Within TM, the (100) surface of YbGa2Al2 (space group I4/mmm) (4.1 Å film) (remark: doubtful: the cell isn't fully relaxed) is found to have a vacuum work function of 4.2 eV.
LuZn2 (space group Imma) was studied in DFT (PBEsol), where its average DOS within approximately ±0.2 eV of the Fermi level equals 0.531 states/eV per atom.
trigonal intermetallic Mg<sub>3</sub>IrZn<sub>8</sub> (space group No. 156) was studied in DFT (r2SCAN), where its a-axis length equals 5.033 Å and its c lattice constant equals 8.175 Å.
Within DFT (r2SCAN), a neutral Sb-on-Ti antisite defect (SbTi) (next to 4 Sb and 8 Ti) in tetragonal Ti<sub>5</sub>In<sub>2</sub>Sb (titanium indium antimonide) (space group No. 139) (32-atom supercell, referenced to the pure elements) is found to have a ΔE<sub>f</sub> of 0.8 eV.
Substitutional Ga on the Ge site (GaGe) (4-fold site) in orthorhombic ordered CaPd<sub>2</sub>Sn<sub>0.5</sub>Ge<sub>1.5</sub> (space group No. 21) (1 in every 9 substituted) was studied in DFT (PBEsol), where its average DOS within approximately ±0.4 eV of the Fermi level equals 0.466 states/eV per atom.
Within DFT (r2SCAN), substitutional Cl on the Se site (ClSe) (next to 2 Cu and 2 Rh) in monoclinic Cu<sub>2</sub>RhSe<sub>4</sub> (copper rhodium selenide) (space group No. 10) (1 in every 16 substituted) is found to have a ΔE<sub>sub</sub> of -0.6 eV.
Within DFT (r2SCAN), Sr2AgPdNi4Au4 (space group C2) is found to have a D<sub>calc</sub> of 10.78 g cm⁻³, an average nearest-neighbor distance of 2.668 Å, an a-axis length of 5.240 Å, a unit-cell parameter b of 9.688 Å, a c lattice constant of 8.574 Å and a lattice angle β of the conventional cell of 90.17 degrees.
Within HISS, SrCa3Y2O6 (space group Cm) is found to have an average DOS within approximately ±0.4 eV of the Fermi level of 0.163 states/eV per atom and an enthalpy of mixing ΔH<sub>mix</sub> from the P-3m1 end members Ca<sub>2</sub>YO<sub>3</sub> and Sr<sub>2</sub>YO<sub>3</sub> of 12.43 meV/atom.
Mg2Cd2S3Te (space group P3m1) was studied in vdW-DF2 (remark: doubtful: it includes the strain energy of another functional's geometry), where its formation energy from the elements equals -1.1 eV per atom.
Within r2SCAN+rVV10, the (10-10) face of hexagonal MoNiAs (molybdenum nickel arsenide) (space group No. 189) (thickness t = 5.2 Å) is found to have an average DOS within approximately ±0.2 eV of the Fermi level of 0.940 states/eV per atom.
rhombohedral CaCd<sub>2</sub>TeO<sub>6</sub> (space group No. 146) was studied in SevenNet-0 (machine-learned potential), where its cell volume per atom equals 14 Å³/atom.
orthorhombic intermetallic Ti<sub>2</sub>Co<sub>3</sub>Ir (space group No. 31) was studied in DFT (PBEsol) (remark: doubtful: the cell and its end members may not have kept one structure), where its enthalpy of mixing ΔH<sub>mix</sub> from the Pnma end members TiIr<sub>2</sub> and TiCo<sub>2</sub> equals -14.94 meV/atom.
Within WC, the hexagonal intermetallic Au<sub>5</sub>Cu(10-10) surface (space group No. 189) (thickness t = 8.5 Å) is found to have a computed E<sub>g</sub> of 0.0 eV.
Within SOGGA, substitutional Hg on the Al site (HgAl) in orthorhombic intermetallic Ni<sub>4</sub>Cu<sub>3</sub>Al (space group No. 25) (1 in every 4 substituted) is found to have an average DOS within approximately ±0.4 eV of the Fermi level of 0.859 states/eV per atom.
A neutral Se vacancy defect (VSe) (site 2 of 2) in monoclinic Sc<sub>4</sub>PSe<sub>2</sub>S (space group No. 10) (calculated in a cell of 32 atoms) was studied in DFT (r2SCAN), where its mean radial displacement of the defect's first coordination shell (positive outward) equals -0.005 Å and its maximum change in position of a host atom equals 0.038 Å.
the tetragonal intermetallic Pd<sub>3</sub>CuGa<sub>2</sub>(110) surface (space group No. 123) (thickness t = 6.6 Å) was studied in TM (remark: doubtful), where its average DOS within approximately ±0.2 eV of the Fermi level equals 0.251 states/eV per atom.
orthorhombic intermetallic Ti<sub>4</sub>Cu<sub>5</sub>Ag (space group No. 65) was studied in PET-OMat-S (machine-learned potential), where its formation energy from the elements equals 0.0 eV per atom.
Hf2Sn (space group I4/mmm) was studied in vdW-DF-C09 (remark: doubtful: it includes the strain energy of another functional's geometry), where its formation energy from the elements equals -0.3 eV per atom.
Within PET-OMat-S (machine-learned potential), a neutral Ni vacancy in Fe2Ir9Ni (space group P4/mmm) (48-atom cell, from the pure elements) is found to have a ΔE<sub>f</sub> of 1.6 eV.
Within PET-OMat-S (machine-learned potential), the trigonal intermetallic MgAu<sub>2</sub>AgAl<sub>2</sub>(10-10) surface (space group No. 164) (thickness t = 15.5 Å) is found to have a surface energy σ of 1.0 J/m2.
the tetragonal intermetallic NiFe(100) surface (space group No. 129) (thickness t = 3.7 Å) was studied in DFT (PBEsol) (remark: doubtful), where its degree of spin polarisation around E<sub>F</sub> equals -71.16 %.
Substitutional O on the N site (ON) (6-fold site) in orthorhombic Mg<sub>3</sub>MnN<sub>3</sub> (magnesium manganese nitride) (space group No. 63) (1 in every 12 substituted) was studied in DFT (PBEsol), where its ΔE<sub>sub</sub> equals -2.1 eV.
Within r2SCAN+rVV10, a neutral Te-on-Se antisite defect (TeSe) (site 3 of 6) in monoclinic NbW<sub>3</sub>Se<sub>6</sub>Te<sub>2</sub> (space group No. 6) (calculated in a cell of 24 atoms) is found to have a mean radial displacement of the defect's first coordination shell (positive outward) of 0.049 Å and a maximum change in position of a host atom of 0.083 Å.
Within DFT (PBEsol), Ba5Co5O14 (space group P-3m1) is found to have a computed HOMO-LUMO gap of 0.000 eV.